DFT results

When the reaction Al(dmap)Cl* → AlCl* + dmap* on Al-terminated Ni2Al3(10-11) (dmap: 1-dimethylamino-2-propoxide) is calculated with r2SCAN+rVV10//rev-vdW-DF2 (remark: the same calculation in rev-vdW-DF2 missed its lab check; DFT didn't follow the whole path), the activation barrier from the adsorbed reactant is 1.42 eV.